First-principles data

Mg4SnSi3N8 (P-4, no. 81), V_Mg^{×} center (site 3 of 3), calculated in a cell of 32 atoms
functional: DFT (PBEsol)
net spin moment of the cell: 2 μB
largest spin moment on one atom: 0.301 μB

ordered Mg0.25Zn0.75O (P3m1, no. 156), Li_i^{×} center, calculated in a cell of 32 atoms
functional: DFT (PBEsol)
largest shift of a host atom: 0.132 Å

HfNb2C3 (Immm, no. 71)
functional: PET-OMat-S (machine-learned potential)
bulk modulus: 268 GPa

Ta6NbRu5Cu2 (Pm, no. 6), Ru_Cu^{×} center (13-fold site), calculated in a cell of 28 atoms
functional: DFT (PBEsol)
density of states within about 0.4 eV of the Fermi level: 0.640 states/eV per atom